DFT results

TiVZn6 (#225), double counting: fixed, bands: r2scan, kelvin: 600 | r2SCAN+DMFT at 600 K with a fixed double counting | magnetic-ion share of the DMFT DOS at the gap edge where that share is smaller (0 if gapless or if a wide band sets the gap): 0.00 %
Mn3BN (#63), double counting: fixed, bands: pbesol, kelvin: 600 | PBEsol+DMFT at 600 K with a fixed double counting | magnetic-ion share of the DMFT DOS at the gap edge where that share is smaller (0 if gapless or if a wide band sets the gap): 0.00 %